compound & space group & method & remark & mixing energy relative to SrTiO$_{3}$ and SrZrO$_{3}$ in the Pm-3m structure [meV per atom] \\
\hline
Sr2ZrTiO6 & Fm-3m & RPBE & doubtful: the cell and its end members may not have kept one structure & 2.648 \\